Computed values

formula, space group, system, functional, γ_avg [J/m2], isotropic part of the mean tensile surface stress [N/m]
monoclinic GaSrTeO5 (001), "C2/c, No. 15", "O termination above Te and, on the other side, O termination above SrGaO", r2SCAN meta-GGA, 0.75, 0.4